We ran DFT-r2SCAN on vacancy-mediated platinum diffusion in ruthenium monosilicide [Pm-3m] (replacing silicon, with a silicon-site vacancy as its partner) and found that its net atomic charge of Pt from Bader analysis, lowest-energy state is -0.52 e, its local magnetic moment on Pt in the most stable configuration is 0 Bohr magnetons, its ΔV_rel (ground state) is -0.5 Å³, its nearest platinum-ruthenium separation in the lowest-energy state is 2.59 Å and its nearest platinum-silicon separation in the lowest-energy state is 2.89 Å. When Pt interstitial in a-W4N (starting positions at the largest voids, after relaxation, mean over sites) is calculated with DFT-r2SCAN (remark: a learned potential made the glass), the Bader effective charge of Pt at the easiest hop's saddle, positive for electron loss is -1.18 e, the Bader volume of Pt at the transition state of the easiest hop is 19.4 Å³, the magnetic moment of Pt at the saddle point of the jump with the lowest migration barrier is 0 Bohr magnetons and the distance between Pt and the closest neighboring atom at the saddle point of the lowest-barrier jump is 2.43 Å. We ran DFT-r2SCAN on diffusion of interstitial platinum in trinickel silicide [Pm-3m] and found that its Bader charge on Pt at the saddle point is -1.43 e, its Pt magnetic moment at the saddle point is 0.09 Bohr magnetons, its relaxation volume at the saddle point is 29.4 Å³, its closest Pt-Ni contact in the saddle-point configuration is 2.23 Å and its closest Pt-Si contact in the saddle-point configuration is 2.25 Å. When a platinum-on-niobium substitution in niobium mononitride [P-6m2] is calculated with DFT-r2SCAN, the QTAIM atomic charge q(Pt) is -0.15 e, the atomic magnetic moment of platinum is 0 Bohr magnetons, the defect relaxation volume is 1.8 Å³, the d_min(Pt-N) is 2.24 Å and the d_min(Pt-Nb) is 2.63 Å.